r²SCAN+rVV10 with HSE06 band edges gives platinum incorporated on the molybdenum sublattice in 3R-moly disulfide (space group R3m) (under the most favourable growth conditions for the dopant, Δμ_Pt = -1.33 eV and Δμ_Mo = -2.97 eV relative to the elemental phases) (remark: not checked against measurements) a formation energy with Fermi level at valence band top (charge +1) of 3.21 eV, a formation energy with Fermi level at valence band top (charge 0) of 3.38 eV, a formation energy with Fermi level at valence band top (charge -1) of 4.05 eV, a formation energy with Fermi level at valence band top (charge -2) of 5.32 eV, a formation energy with Fermi level at valence band top (charge -3) of 7.09 eV and a formation energy with Fermi level in mid gap of 3.34 eV.

r²SCAN ΔSCF on r²SCAN+rVV10 geometries gives a surface Co atom (bonded to 9 Co, and to O and Cl of the adsorbate; 0.2 Å above the adsorbate-free surface's top heavy atom) beside intact adsorbed MoOCl4 on clean Co(0001) (coverage 1.19 × 10¹⁴ cm⁻²) (remark: its lab check passed, but had no case like this; its calibration, in a metal, may not carry over; at best metastable, as a reacted form is lower; about the mean of a spin-split line) a core-level Co 2p3/2 binding energy (from the Fermi level, calibrated to one measured line) of 778.31 eV.

DFT-r2SCAN gives a Zn atom (bonded to 4 O; 2.90 Å from the defect) at interstitial H (charge -1; as H on metal; nearest metals Zn at 1.7 Å, Ga at 1.8 Å, Zn at 2.6 Å, Ga at 2.7 Å and Zn at 2.7 Å) in a-Ga-Zn-O (cation ratio Ga:Zn = 1:1) (remark: not checked against measurements; a learned potential made the glass; usually not the lowest form at this charge; without the cell's charged background, about 0.2 eV higher per unit of positive charge; with the core hole its sign may differ) an initial-state Zn 1s binding-energy shift (relative to its element's mean in the defect-free film) of -0.24 eV and an initial-state Zn 1s binding-energy shift (relative to the same atom without the defect) of -0.30 eV.

rev-vdW-DF2 predicts that the surface step HCOOH* → HCO* + OH* on Ru (10$\bar{1}$5) precovered by 1.8 (EtCp) per nm² (surface cell area 1.69 nm²) (remark: not checked against measurements; an adsorbed state may be short-lived) has a reaction energy (each species adsorbed separately) of -0.75 eV.

DFT-HSE06 gives arsenic incorporated on the gallium sublattice in zinc-blende gallium monophosphide (N↑ − N↓ equivalent to 0 μB at q = +2 and 1 μB at q = +1) (remark: the same atoms are lower as another defect; such energies were too low in their lab check) a vertical emission energy if radiative (electron capture at charge +2) of 1.22 eV, a vertical photoionization energy (electron release from charge +1) of 1.70 eV, a vertical emission energy if radiative (hole capture at charge +1) of 0.56 eV and a vertical photoionization energy (hole release from charge +2) of 1.04 eV.

DFT-r2SCAN gives boron incorporated on the arsenic sublattice in zinc-blende gallium monoarsenide (charge -2, Td symmetry, local vibrational mode: the only one, 3-fold degenerate) a harmonic wavenumber of 588 cm-1, a harmonic wavenumber (64-site cell, one k-point) of 585 cm-1 and a harmonic wavenumber (¹⁰B in place of ¹¹B at the defect's B) of 614 cm-1.

rev-vdW-DF2 gives the reaction SiOC(CH3)(CHC(CH3)(O))* → acac* + Si* on Sc/Si-terminated ScSi(010) (axes c < a < b) (acac: acetylacetonate) a O-Si distance in the transition state (breaking bond) of 2.32 Å, a magnitude of the transition state's imaginary frequency (rigid slab) of 179 cm-1, a net Bader charge on the adsorbate in the transition state of -1.80 e and a zero-point correction to the forward barrier of -0.02 eV.

DFT-HSE06 predicts that the carbon interstitial in germanium-I (at the measured lattice, charge +1, spin 1/2, about C2v symmetry, nucleus: Ge with 1 C at 1.86 Å and 2 Ge at 2.39 Å, 1.86 Å from the atom with the most spin) has a net spin on the atom (in its Voronoi cell) of -0.006 electrons, a net s spin on the atom (in its PAW sphere) of -0.005 electrons, a net p spin on the atom (in its PAW sphere) of -0.019 electrons and a net d spin on the atom (in its PAW sphere) of 0.016 electrons.

r²SCAN+rVV10 gives the reaction Si-O + CH3OH → Si-OCH3 + H-O of one molecule with one Si-O bond in organosilicate glass (SiCOH) with CH2 as a quarter of its bridges (modelled as Si32C16O48H32) (at one 1.62 Å bond picked as typical, with the attacked Si bonded to 3 O and 1 C, and the leaving O to 2 Si at an angle of 143° to the bond) (remark: this method missed its lab check on reaction energies; the glass is a bond-switching model; other bonds change too) a reaction energy (from the free gas and the empty glass, negative if favourable) of 1.06 eV.

LAK with a full core hole on r²SCAN geometries gives an O atom (neighbours Ga at 1.89 Å (which has 5 O), Ga at 1.89 Å (5 O), Zn at 1.98 Å (4 O)) in amorphous In-Ga-Zn oxide (In:Ga:Zn = 1:2:1) (defect-free, quenched sample 8, 1 eV broadening, energy scale calibrated to ZnO's measured peak) (remark: such values missed their lab check; a learned potential made the glass) an onset of the O K-edge absorption (where the cross-section reaches 0.25 Mb) of 532.50 eV, a centroid of the O K-edge absorption (over 528 to 548 eV) of 538.38 eV and a peak energy of the O K-edge absorption (the only peak) of 534.9 eV.

RPBE + transition-state theory with a kT/h prefactor gives a regular Si-O bond near the interface of SiO2 on relaxed Si0.25Ge0.75(001) (0.4 Å into the Si0.25Ge0.75 from interface 1, total charge 0, reaction: Si-O + H2 → Si-H + H-O) (remark: one path at one site in one model; not checked against measurements) a log10 of the zero-point-corrected forward rate per second (at 125 °C) of -12.6 and a log10 of the zero-point-corrected forward rate per second (at 400 °C) of -2.0.

DFT-r2SCAN predicts that the potassium interstitial in cubic yttrium sesquioxide (in the lowest-energy configuration along its migration path) (remark: not checked against measurements) has a lowest principal value of the elastic dipole (positive if it expands the crystal) (charge +1, Fermi level at the valence band top) of 12.2 eV, a middle principal value of the elastic dipole (positive if it expands the crystal) (charge +1, Fermi level at the valence band top) of 13.1 eV and a highest principal value of the elastic dipole (positive if it expands the crystal) (charge +1, Fermi level at the valence band top) of 13.1 eV.

ωB97M-V//ωB97X-D3(BJ) gives the gas-phase abstraction step [Cu(dmap)2] + OH → [Cu(CH$_3$N(CH$_2$)CH$_2$CH(CH$_3$)O)(dmap)] + H$_2$O (dmap: 1-dimethylamino-2-propoxide) (remark: this method missed its lab check on transition metals' reaction enthalpies) a reaction enthalpy at 298 K of -156.3 kJ/mol, a Gibbs energy of reaction at 100 °C and 1 bar of -157.5 kJ/mol, a Gibbs energy of reaction at 200 °C and 1 bar of -157.6 kJ/mol, a Gibbs energy of reaction at 300 °C and 1 bar of -157.6 kJ/mol and a Gibbs energy of reaction at 400 °C and 1 bar of -157.5 kJ/mol.

r²SCAN on PBEsol geometries predicts that randomly distributed substitutional Ar on Ir sites in iridium (space group Fm$\bar{3}$m) (5.8 defects per 100 lattice sites) has a rough share of the projected density of states at the Fermi level (on Ir) of 98 % and a rough share of the projected density of states at the Fermi level (on Ar) of 2 %.

HSE06 on r²SCAN geometries gives a Ga atom (bonded to 4 O; 3.55 Å from the defect) at an O vacancy holding one H (charge -1; as H on metal; the missing O was bonded to 2 Ga and 1 Zn; nearest metals Ga at 1.5 Å, Ga at 1.5 Å, Zn at 2.0 Å, Zn at 3.8 Å and In at 3.8 Å) in InGaZnO$_4$ in the amorphous state (remark: such values missed their lab check; a learned potential made the glass; metals trap two of the electrons, and in HSE06 such forms are almost never as stable as charge +1) a quadrupole coupling C_Q of ⁷¹Ga of 11.8 MHz.

DFT-r2SCAN predicts that GaSb (F-43m) with Ge replacing 3.12% of the Ga atoms (5.5×10²⁰ cm⁻³) (periodically repeated neutral impurities, r2SCAN+rVV10 lattice of the pure host) (remark: rough, as the carriers share unlike valleys) has a mean linear lattice strain if the cell were freed of 0.150 % and a linear lattice strain per dopant density of 2.73 Å³.